Calculated properties

bromellite (BeO), +1.5% [0001] uniaxial strain / HSE06@PBE / calculated minimum direct band gap: 9.375 eV [experiment: unstrained BeO (P63mc): band gap 10.6 eV]